Calculated properties

pristine (0001) facet of α-phase Al2O3, surface Al atom (bonded to 3 O, and to Se of the adsorbate; 0.6 Å above the adsorbate-free surface's top heavy atom) beside reacted H2Se (split into HSe (on Al) and H (on O)), coverage 0.73 per nm²
functional: r2SCAN ΔSCF on r2SCAN+rVV10 geometries
remark: its lab check passed, but had no case like this; its calibration, in a metal, may not carry over; other products may be lower
aluminum 2p3/2 ionisation energy referred to the adsorbate-free surface's vacuum level after calibration against a single measured line: 78.37 eV